Computed values

B20 NiSi (P213) was studied in vdW-DF2, where its softest optical mode frequency at q = 0 (negative if unstable) equals 89.47 cm-1.
rhombohedral Ga7P3As2Sb2 (R3m, No. 160) (+1.2% shear strain between [11-20] and [0001]) was studied in r2SCAN, where its softest optical mode frequency at q = 0 (negative if unstable) equals 33.65 cm-1.